## ordered Ga0.875Al0.125As (space group F-43m), Au-for-Ga substitution, alloy with ordered site occupancy, 4a crystallographic site with 4 adjacent arsenic atoms, 2.46 Å away on average
DD-RSH-CAM results
remark: may be too deep
emission width at 300 K (hole capture at charge -2): 0.19 eV

## ordered Mg0.5Zn0.5O (space group Pmc2_1), Fe-for-Mg substitution, ordered alloy
DD-RSH-CAM results
remark: this method missed its lab check on levels
emission width at 300 K (hole capture at charge 0): 0.76 eV